{"compound": "ordered Sr0.75Ca0.25PdP", "space_group": "#25", "method": "r2SCAN meta-GGA", "remark": "doubtful: the cell and its end members may not have kept one structure", "energy of mixing from CaPdP and SrPdP in the Pmc21 structure [meV/atom]": 8.874}